{"formula": "LaMnSi2", "sg": "No. 63", "xc": "r2SCAN", "optical dielectric constant (real part, 633 nm)": 3.0, "absorptive part ε2 of the complex permittivity for 633 nm light": 21}
{"formula": "Hf2Ti3Ga4", "sg": "No. 14", "xc": "r2SCAN", "average volume of hafnium atoms by Bader partitioning [Å³]": 16.3, "average volume of titanium atoms by Bader partitioning [Å³]": 11.7, "average volume of gallium atoms by Bader partitioning [Å³]": 21.9}
{"formula": "Zn2(BO3)Cl", "sg": "No. 167", "xc": "r²SCAN shifted to the HSE06 gap", "RI (long-wavelength limit)": 1.57, "ε∞": 2.46, "RI at 589 nm": 1.58, "birefringence in the long-wavelength limit": 0.047, "Δn(589 nm)": 0.052, "Abbe value": 49}
{"formula": "KCaLaH6", "sg": "No. 174", "xc": "r2SCAN", "DOS effective mass md* of the conduction band [m₀]": 4.3, "conduction-band effective DOS at 300 K [cm⁻³]": 2.2e+20, "energy separation between the two lowest conduction bands [eV]": 0.20, "hole mass [m₀]": 1.7, "hole DOS mass mdh [m₀]": 3.6, "Nv at 300 K [cm⁻³]": 1.7e+20}
{"formula": "TaCoNi4", "sg": "No. 216", "xc": "r2SCAN", "average volume of tantalum atoms by Bader partitioning [Å³]": 13.3, "average volume of cobalt atoms by Bader partitioning [Å³]": 12.0, "average volume of nickel atoms by Bader partitioning [Å³]": 11.2}
{"formula": "LaCrAsO", "sg": "P4/nmm", "xc": "r2SCAN", "magnetization M [Bohr magnetons per atom]": 0.00}
{"formula": "Ba2CuHgO4", "sg": "No. 123", "xc": "HSE06", "calculated band gap [eV]": 1.62}
{"formula": "La2Rh2Pd", "sg": "No. 71", "xc": "r2SCAN", "optical dielectric constant (real part, 633 nm)": 7.6, "absorptive part ε2 of the complex permittivity for 633 nm light": 27}